Calculated properties

| crystal | space group | theory | longitudinal wave velocity of the polycrystalline aggregate [km s⁻¹] | transverse wave speed cT in a polycrystalline solid [km s⁻¹] | ΘD (elastic) [K] | observed |
|---|---|---|---|---|---|---|
| Sn2RuMgO6 | #12 | DFT-PBEsol | 5.538 | 2.745 | 405.9 | - |
| AlRhTiMg | #216 | PET-OMAD-S (machine-learned potential) | 6.025 | 3.095 | 418.1 | - |
| InP | P-6m2 | DFT-PBEsol | 4.337 | 2.121 | 256.9 | InP (F-43m): transverse speed of sound = 3.1 km/s, Debye temperature = 422 K (300 K, calorimetric); InP (zincblende, F-43m): longitudinal speed of sound = 5.13 km/s (300 K) |
| Pd2In3Mg2Sr | #8 | DFT-PBEsol | 3.708 | 1.830 | 217.0 | - |
| InAl2GaAs2PSb | #6 | PET-OMat-S (machine-learned potential) | 4.818 | 2.763 | 308.6 | - |
| HfRuIrAl | F-43m | PET-OMAD-S (machine-learned potential) | 5.184 | 2.880 | 386.9 | - |
| ordered Ga0.4Al0.6As | #8 | DFT-PBEsol | 5.400 | 3.057 | 355.9 | - |
| Fe4Y2Si3Ge | #38 | DFT-r2SCAN | 6.531 | 3.778 | 506.4 | - |
| BaCaSi4 | C2221 | DFT-HSE06 | 5.639 | 3.182 | 368.7 | - |
| Al6InP7 | #44 | DFT-PBEsol | 7.144 | 3.956 | 475.0 | - |
| MgCa2Sr2Ba | #119 | DFT-PBEsol | 3.121 | 1.746 | 164.1 | - |
| NiPt3Co4 | C222 | DFT-PBEsol | 5.121 | 2.662 | 383.6 | - |
| InPdRuCa | #216 | PET-OMat-S (machine-learned potential) | 4.345 | 2.277 | 285.9 | - |
| In2Zn2Sc3Lu | #107 | DFT-PBEsol | 4.396 | 2.458 | 298.7 | - |
| In2Ru4Lu5Y | #139 | DFT-PBEsol | 3.924 | 2.148 | 262.2 | - |